Simulation summary

Mo3Sn2S3Se7 (P3m1, no. 156); MS0 (remark: doubtful: it includes the strain energy of another functional's geometry); ΔHf: -0.26 eV per atom
Zr4NiPt3Ge4 (Pm, no. 6); r2SCAN (remark: doubtful: the average over energy may be far from the value at the Fermi level itself, and can even change the other way); D(E) averaged from about 0.4 eV below to about 0.4 eV above EF: 0.288 states/eV per atom
Sc3CoRh2Pt6 (C2/m), -3.6% biaxial strain in the (001) plane, other dimensions held; HSE06; total magnetic moment per atom: 0.26 μB/atom
LiLuNiSi (F-43m); HISS; calculated minimum direct band gap: 1.299 eV; hole effective mass (harmonic mean over directions): 0.231 m0
V11Mn (Immm, no. 71); PBEsol (remark: without LO-TO splitting); ω_max(Γ): 290 cm-1
W2TiTa2C5 (R3m, no. 160), in the Cr2TiTa2C5 lattice; r2SCAN; calculated band-gap energy: 0.00 eV
YSb2O4Cl (P4/mmm); PBEsol; lowest Γ-point phonon frequency excluding acoustic modes (imaginary reported as negative): 70.73 cm-1
CdZn2SeTe2 (P3m1, no. 156); PET-OMAD-S (machine-learned potential) (remark: without LO-TO splitting); ω_max(Γ): 195 cm-1